Task: estimate the DFT (PBE) result for LuCu3 [Cmcm] (no spin).
Answer: density ρ 9.60 g cm⁻³, cohesive energy E_c 3.90 eV/atom and density of states at the Fermi level 0.48 per eV per atom

Q: What does hybrid DFT (HSE06) give for HgB2S4 [P2_1/c, #14]?
A: The theoretical band gap is 3.03 eV.